compound; theory; dipole moment [D]
gaseous Hf(OH)4; ωB97X-D3(BJ); 0.11